Computed values

Crystal	Symmetry	System	Theory	Remark	Result	expt.
Ti2LiYO6	Pmn21	-	DFT-r2SCAN	doubtful	average electron effective mass 2.86 m0	-
CoPt	Pm-3m	-	DFT-PBEsol	-	density ρ 16.12 g cm⁻³; mean nearest-neighbor separation 2.571 angstrom; unit cell dimension a 2.969 angstrom; average Pt-site bond length (8 nearest neighbors) 2.571 angstrom	CoPt (P4/mmm): density 15.5 g/cm³
Ga2NP	Pm	+2% biaxial strain parallel to (100)	DFT-r2SCAN	-	energy relative to the unstrained structure 9.219 meV atom⁻¹; direction-averaged in-plane stress σip (positive for tension) 4.736 GPa	-
HfSiC2	P3m1	-	DFT-PBE	-	computed lowest direct bandgap 1.259 eV	-
AuSbSSe	Amm2	at a pressure of 1 GPa	LAK	-	computed VBM–CBM gap 0.00 eV	-
InAlN2	P3m1	-0.75% biaxial strain in the (0001) plane	DFT (LDA)	doubtful	static dielectric constant ε0 10.3	-
beta-LiAsSe2	-	-	DFT-r2SCAN	-	formation energy per atom -0.65 eV atom⁻¹	-
Fe3Ni3C2	C2	-4.5% uniaxial strain along [001]	DFT-PBEsol	-	longest Fe bond length in the first coordination shell 1.885 angstrom; average transverse strain 1.678 %	-